crystal & symmetry & functional & remark & result \\
\hline
triclinic Li₄FeO₄ & P1̄ & r2SCAN+U & - & Bader partial charge averaged over Li sites 0.89 e; Bader partial charge averaged over Fe sites 1.79 e; Bader partial charge averaged over O sites -1.34 e \\
monoclinic Mn₃O₄F₂ & C2/m & r2SCAN+U & - & shear modulus μ 79.0 GPa; Young's modulus 208 GPa; Poisson's ratio 0.32; ρ 4.80 g/cm3; bulk modulus (K) 186 GPa; universal anisotropy index A^U 2.4 \\
La5Al2Te2 & Cmce & r2SCAN+rVV10 & - & ħω_p 1.59 eV; rms band velocity at the Fermi level 2.15 ×10⁵ m/s; interconnect figure of merit ρλ 45.1 ×10⁻¹⁶ Ω m²; minimum plasma energy ħω_p 1.37 eV; largest principal value of ωp 1.77 eV; ρλ along the most favorable axis 38.6 ×10⁻¹⁶ Ω m² \\
BaRh2GaP & I4mm & r2SCAN & - & average volume per atom 21 Å³/atom \\
Ba6GeP2 & C2/m & r2SCAN+rVV10 & metallic, and in good metals electrons carry most of the heat & bulk/shear modulus ratio 2.41; vl 2.90 km/s; shear-wave speed cs 1.50 km/s; mean acoustic wave velocity 1.68 km/s; Debye temperature 139 K; minimum lattice thermal conductivity 0.25 W/m-K \\
anti-ThCr2Si2-type Ho₂BiO₂ & - & r2SCAN & - & EFG Vzz (Bi) -81.9 ×10²¹ V/m²; Bi-site field-gradient asymmetry parameter 0.00; magnitude of e²qQ/h at the Bi site 836 MHz; maximum bismuth nuclear quadrupole resonance (NQR) frequency 139 MHz; EFG Vzz (O) 1.05 ×10²¹ V/m²; O-site field-gradient asymmetry parameter 0.00 \\
monoclinic Cs₅KH₆ & C2/m & r2SCAN+rVV10 & - & mh* (8° from a) 0.85 m0; mh at 8° to the (001) plane normal 0.91 m0; b-axis hole effective mass 0.92 m0 \\
smithite (AgAsS2) & C2/c & r2SCAN shifted to the HSE06 gap & - & calculated offset of the absorption onset above the band gap 0.10 eV; lowest photon energy with direct absorption coefficient α_dir ≥ 10 μm⁻¹ 2.83 eV; direct absorption coefficient at 589 nm 0.00 per μm; theoretical maximum power conversion efficiency of a 0.5 μm thick solar cell from direct absorption 11.6 % \\
orthorhombic Co₂SbAs & Pmmn & HSE06 & - & magnitude of the largest Co magnetic moment within atomic spheres 1.48 μB \\
orthorhombic Ba₃AlSn₂ & Pnma & r2SCAN & - & formation energy -0.7 eV per atom \\
monoclinic La₂Y₂Co & C2/m & r2SCAN & - & number of electrons in occupied 5d states per La atom 2.4; barycentre of the filled part of the La 5d band referenced to the Fermi energy -1.36 eV; number of electrons in occupied 4f states per La atom 0.1; barycentre of the filled part of the La 4f band referenced to the Fermi energy -1.17 eV; number of electrons in occupied 4d states per Y atom 1.9; barycentre of the filled part of the Y 4d band referenced to the Fermi energy -1.23 eV \\
tetragonal Ag₂Au₃ & P4/m & r2SCAN & - & DOS(EF) 0.25 per eV per atom \\